First-principles data

Within DFT (r2SCAN), Cu$_{7}$Pd$_{3}$ [#12] is found to have a mean interband ε″ (800–2500 nm) of 29.
Ir6Zn5Sn [Immm] was studied in DFT (r2SCAN), where its mean interband ε″ (800–2500 nm) equals 14.
Within DFT (r2SCAN), Au$_{4}$CaBa$_{2}$Ge$_{3}$ [#115] is found to have a mean interband ε″ (800–2500 nm) of 28.
Within DFT (r2SCAN), CoLaPN [#129] is found to have a mean interband ε″ (800–2500 nm) of 5.1.
WNb$_{2}$Se$_{6}$ [#12] was studied in r2SCAN+rVV10, where its mean interband ε″ (800–2500 nm) equals 11.
Pd3Cu2Zn4 [C2/m] was studied in DFT (r2SCAN), where its mean interband ε″ (800–2500 nm) equals 22.
Ti$_{5}$Ge$_{3}$ [#193] was studied in DFT (r2SCAN), where its mean interband ε″ (800–2500 nm) equals 31.
Zn$_{2}$SiAs$_{3}$ [#44] was studied in DFT (r2SCAN), where its mean interband ε″ (800–2500 nm) equals 6.1.
Within DFT (r2SCAN), BaPd [P63/mmc] is found to have a mean interband ε″ (800–2500 nm) of 19.
Ni2CuB2 [P4/mbm] was studied in DFT (r2SCAN), where its mean interband ε″ (800–2500 nm) equals 29.
Ag$_{2}$PdBa [#63] was studied in DFT (r2SCAN), where its mean interband ε″ (800–2500 nm) equals 26.
PdCa$_{2}$As$_{2}$ [#12] was studied in DFT (r2SCAN), where its mean interband ε″ (800–2500 nm) equals 6.0.
Within DFT (r2SCAN), Ir$_{4}$Co$_{3}$Fe [#139] is found to have a mean interband ε″ (800–2500 nm) of 73.
Within DFT (r2SCAN), CdPd$_{5}$As [#123] is found to have a mean interband ε″ (800–2500 nm) of 34.
Within DFT (r2SCAN), Au$_{5}$Mg$_{4}$Y [#123] is found to have a mean interband ε″ (800–2500 nm) of 32.
Pt$_{2}$CoSe$_{6}$ [#12] was studied in r2SCAN+rVV10, where its mean interband ε″ (800–2500 nm) equals 13.